Computed values

r2SCAN+rVV10 run on CuBaSb2 [Cmcm] finished: calculated band gap including spin-orbit coupling = 0.00 eV
r²SCAN run on SrK2P2O7 [P2_1/c] finished: EFG tensor eigenvalue Vzz for Sr = 2.29 ×10²¹ V/m², asymmetry parameter η of the Sr EFG tensor = 0.77, magnitude of e²qQ/h at the Sr site = 16.9 MHz, highest nuclear quadrupole resonance frequency of strontium = 2.68 MHz
r²SCAN run on Al2Cu3Ca [Cmmm] finished: ħω_p = 5.73 eV, Fermi-surface rms average of vF = 7.34 ×10⁵ m/s, λ × ρ0 = 11.9 ×10⁻¹⁶ Ω m², ħω_p,min = 5.27 eV, maximum plasma energy ħω_p = 6.50 eV, resistivity × MFP along the best axis = 9.39 ×10⁻¹⁶ Ω m²
r2SCAN+rVV10 run on Hg3Rb2Cl8 [C2/m] finished: enthalpy of formation = -1.3 eV per atom
r²SCAN run on VNb2Ta [P4/mmm] finished: Fermi-level density of states = 1.30 per eV per atom
r2SCAN+rVV10 shifted to the HSE06 gap run on C15H16N2O6 [P2_1] finished: n (λ = 589 nm, E at 35° to a) = 1.60, real part of the refractive index for E ∥ b at 589 nm = 1.71, n(589 nm) at 38° from c = 1.75
r²SCAN run on AlIr5Ta4 [Pmmm] finished: number of 5d electrons per tantalum atom in filled states = 3.9, band center ε_5d − EF of occupied Ta states = -3.15 eV, number of 5d electrons per iridium atom in filled states = 7.9, band center ε_5d − EF of occupied Ir states = -3.49 eV, number of 3p electrons per aluminum atom in filled states = 2.3, band center ε_3p − EF of occupied Al states = -4.50 eV
r²SCAN run on Ni3Ca2Ba2C5 [C2/m] finished: shear modulus = 24.3 GPa, elastic modulus (E) = 65.5 GPa, ν = 0.35, calculated density = 4.55 g/cm³, B = 70.3 GPa, elastic anisotropy index Aᵁ = 3.0
r2SCAN+rVV10 run on TcCs2Br6 [Fm-3m] finished: net magnetization = 0.0 μB/atom
r2SCAN+rVV10 run on RhRb4GeCl12 [P4/mmm] finished: maximum integrated spin magnetization within an atomic sphere = 0.61 Bohr magnetons
r2SCAN+rVV10 run on Tm2Te5 [Cmcm] finished: unscreened Drude plasma frequency ħω_p = 5.72 eV, smallest principal Drude plasma energy ħω_p = 0.14 eV, energy of the lowest plasmon mode = 2.33 eV, transparency window width above the plasmon energy = 0.00 eV, LSPR quality factor −ε′/ε″ (λ = 633 nm) = 0.07, percentage of solar radiation absorbed by an opaque slab = 45 %
r²SCAN run on GaInAuZr [Pmmm] finished: ħω_p = 4.78 eV, Fermi-surface rms average of vF = 7.25 ×10⁵ m/s, λ × ρ0 = 16.6 ×10⁻¹⁶ Ω m², ħω_p,min = 3.87 eV, maximum plasma energy ħω_p = 5.22 eV, resistivity × MFP along the best axis = 13.3 ×10⁻¹⁶ Ω m²
r²SCAN run on ZnAu5 [P4/mmm] finished: density of states at the Fermi level with spin-orbit coupling = 0.27 per eV per atom
r2SCAN shifted to the HSE06 gap run on Na8GeO6 [P6_3cm] finished: refractive index in the long-wavelength limit = 1.60, optical permittivity ε_opt = 2.56, refractive index at a wavelength of 589 nm = 1.64, long-wavelength birefringence = 0.015, birefringence at 589 nm = 0.016, Abbe number = 20
r2SCAN with spin–orbit coupling run on CsSbCl4 [C2/m] finished: valence-band spin splitting = 0.00 meV, α (VB spin splitting) = 0.00 eV Å, spin-splitting energy ΔE (CB) = 0.00 meV, conduction-band spin-splitting coefficient α = 0.00 eV Å
r²SCAN run on Zn2NiLa5 [Pbam] finished: unscreened Drude plasma frequency ħω_p = 1.97 eV, smallest principal Drude plasma energy ħω_p = 1.56 eV, energy of the lowest plasmon mode = 11.26 eV, LSPR quality factor −ε′/ε″ (λ = 633 nm) = 0.28, percentage of solar radiation absorbed by an opaque slab = 38 %, T_vis of a 10 nm film = 23 %